According to GGA-PBEsol, ScB (R-3m) has a density of 3.44 g/cm³ and a states at Fermi level of 0.73 per eV per atom.

According to r2SCAN+rVV10, titanium oxynitrate (P4̄2₁c) has a density of 2.66 g/cm³, an energy above competing phases of 5 meV/atom and a cohesive energy of 4.63 eV/atom.

At the r2SCAN+rVV10 level, CrNbRuSe₆ (P1̄) shows a density of 6.29 g/cm³, an energy above competing phases of 46 meV/atom, a cohesive energy of 4.43 eV/atom and a states at Fermi level of 0.33 per eV per atom.

At the r2SCAN+rVV10 level, Ag₂PtMoTe₆ (P1̄) shows a density of 7.80 g/cm³, an energy above competing phases of 78 meV/atom, a cohesive energy of 3.51 eV/atom and a states at Fermi level of 0.23 per eV per atom.

At the r2SCAN+U level, Ni₂Al₂O₅ (P1̄) shows a density of 4.92 g/cm³ and an energy above competing phases of 27 meV/atom.

According to r²SCAN, NbFeGe (Pnma) has a density of 8.31 g/cm³, a cohesive energy of 5.35 eV/atom and a states at Fermi level of 0.47 per eV per atom.

According to r2SCAN+U, YNiNbO₅ (Pc) has a density of 5.68 g/cm³ and an energy above competing phases of 56 meV/atom.

According to r2SCAN+rVV10, Ga₃S₄ (P1) has a density of 3.61 g/cm³, an energy above competing phases of 67 meV/atom and a cohesive energy of 3.79 eV/atom.

At the r²SCAN level, CsTi₃Bi₃ (Immm) shows a density of 5.87 g/cm³, an energy above competing phases of 159 meV/atom, a cohesive energy of 3.28 eV/atom and a states at Fermi level of 0.47 per eV per atom.

At the r²SCAN level, Sr₃BiN (P6₃/mmc) shows a density of 5.54 g/cm³ and an energy above competing phases of -167 meV/atom.

At the r²SCAN level, SrTi3Ag5 (I4/mmm) shows a density of 6.98 g/cm³, an energy above competing phases of 64 meV/atom, a cohesive energy of 3.42 eV/atom and a states at Fermi level of 0.57 per eV per atom.

At the r²SCAN level, Hf₃V₈Cr (P3m1) shows a density of 8.56 g/cm³, an energy above competing phases of 74 meV/atom, a cohesive energy of 4.92 eV/atom and a states at Fermi level of 0.87 per eV per atom.

At the r2SCAN+rVV10 level, YZrAsS5 (P21/c) shows a density of 4.04 g/cm³, an energy above competing phases of 28 meV/atom and a cohesive energy of 5.08 eV/atom.

According to r²SCAN, VNi8Si2 (Immm) has a density of 7.93 g/cm³, an energy above competing phases of 27 meV/atom, a cohesive energy of 5.02 eV/atom and a states at Fermi level of 0.35 per eV per atom.

At the r²SCAN level, FePdSi (Pnma) (no spin) shows a density of 8.48 g/cm³, a cohesive energy of 4.63 eV/atom and a states at Fermi level of 0.674 per eV per atom.

According to r²SCAN, dilithium acetylide (Immm) has a density of 1.35 g/cm³, an energy above competing phases of 11 meV/atom and a cohesive energy of 4.67 eV/atom. Experimentally, it has a density of 1.3 g/cm³ (orthorhombic).

At the r²SCAN level, BaNi₂Al (P2/m) shows a density of 5.07 g/cm³, an energy above competing phases of 52 meV/atom, a cohesive energy of 4.07 eV/atom and a states at Fermi level of 0.60 per eV per atom.

At the r2SCAN+rVV10 level, Bi₃GaTe₆ (C2/m) shows a density of 7.03 g/cm³, an energy above competing phases of 13 meV/atom and a cohesive energy of 2.85 eV/atom.

At the r²SCAN level, LuIn₃O₆ (C2) (no spin) shows a density of 7.67 g/cm³ and a cohesive energy of 5.20 eV/atom.

At the r2SCAN+rVV10 level, ZnAu₃GaSe₄ (P2/m) shows a density of 8.06 g/cm³, an energy above competing phases of 200 meV/atom, a cohesive energy of 3.21 eV/atom and a states at Fermi level of 0.40 per eV per atom.

According to r²SCAN, MnAl2 (Immm) has a density of 4.24 g/cm³, an energy above competing phases of 28 meV/atom, a cohesive energy of 3.71 eV/atom and a states at Fermi level of 0.46 per eV per atom.

According to r2SCAN+rVV10, Si₂Bi₂Se (P2/m) has a density of 6.36 g/cm³, a cohesive energy of 3.55 eV/atom and a states at Fermi level of 0.107 per eV per atom.

According to r²SCAN, sodium trifluorocuprate (P1̄) has a density of 4.11 g/cm³, an energy above competing phases of -8 meV/atom and a cohesive energy of 3.83 eV/atom.

According to r2SCAN+U, Cu3Be2O5 (P42/mmc) has a density of 5.26 g/cm³ and an energy above competing phases of 30 meV/atom.

At the r2SCAN+rVV10 level, diindium trisulfide (R3m) (no spin) shows a density of 4.52 g/cm³ and a cohesive energy of 3.65 eV/atom. In the lab, In2S3 (I41/amd) shows a density of 4.63 g/cm³ and a cohesive energy of 3.45 eV per atom (heats of formation).

At the r2SCAN+rVV10 level, Si₂CO₆ (Ima2) shows a density of 2.46 g/cm³, an energy above competing phases of 14 meV/atom and a cohesive energy of 6.31 eV/atom.

At the r2SCAN+rVV10 level, NbSe (P21/m) shows a density of 6.71 g/cm³, an energy above competing phases of 30 meV/atom, a cohesive energy of 5.62 eV/atom and a states at Fermi level of 0.46 per eV per atom.

At the r²SCAN level, Ba₃FeWN₅ (P1̄) shows a density of 5.89 g/cm³, an energy above competing phases of 12 meV/atom and a cohesive energy of 5.20 eV/atom.

At the r2SCAN+rVV10 level, Zn2Sb2S5 (Cmc21) shows a density of 4.44 g/cm³, an energy above competing phases of 30 meV/atom and a cohesive energy of 3.28 eV/atom.

At the r²SCAN level, LiMnBi (P4/nmm) shows a density of 6.70 g/cm³, an energy above competing phases of -49 meV/atom and a cohesive energy of 2.71 eV/atom.

According to r2SCAN+rVV10, ordered MgSe₀.₆S₀.₄ (I4/mmm) has a density of 3.01 g/cm³, an energy above competing phases of 210 meV/atom and a cohesive energy of 3.69 eV/atom.

At the r²SCAN level, Cr₅CoGa₂ (P4/mmm) shows a density of 7.28 g/cm³, an energy above competing phases of 35 meV/atom, a cohesive energy of 3.53 eV/atom and a states at Fermi level of 0.29 per eV per atom.